Simulation summary

HSE06@PBE predicts that the (001) surface plane of low cristobalite (SiO2) (t_film = 8.9 Å) has an electron affinity χ of 4.14 eV. As measured, SiO2 (amorphous) has an electron affinity of 0.9 eV (300 K, approximate).